HSE06 hybrid DFT gives Au$_5$Cu$_6$Zn(001) surface (Immm, no. 71) (11.8 Å film) an E$_{vac}$ − E$_F$ of 4.6 eV.